When MgB7 (Amm2) is calculated with the RPA on formation and cohesion (on r2SCAN's orbitals), the formation energy by the RPA is -0.04 eV per atom and the cohesive energy by the RPA is 5.10 eV per atom.
We ran r2SCAN+rVV10 on LaGeO2(PO4) (P21/c) and found that its density is 5.06 g/cm³, its energy above competing phases is 76 meV/atom and its cohesive energy is 6.01 eV/atom.